Computed values

With HISS, we obtain for ZrAu4 [I4/m] a calculated band gap of 0.00 eV.

Calculations on AuSn [Fm-3m] with DFT (PBEsol) yield a calculated band gap of 0.00 eV. Experiment gives AuSn (B8_1, P63/mmc) a band gap of 0 eV (a metal, no gap).